* OH-terminated SiO₂(101) (α-cristobalite, single silanols, 4.9 OH nm⁻²), etch step (*O)3SnF + H2O(g) → (*O)2SnF(OH)···*OH (H2O adding across the Sn-O back bond; Sn in place of the reacting Si atom), periodic slab with a lateral area of 1.63 nm²: transition-state theory on RPBE//r2SCAN+rVV10 (remark: r2SCAN+rVV10 missed its lab check on barriers) log10(r/s⁻¹) for barrier crossing per vacant site from the gas at 1 Torr and 250 °C -0.5, log10(r/s⁻¹) for barrier crossing per vacant site from the gas at 1 Torr and 600 °C 0.5, log base 10 of the per-second reaction rate constant of the adsorbed species at 25 °C 5.0, log base 10 of the per-second reaction rate constant of the adsorbed species at 250 °C 8.4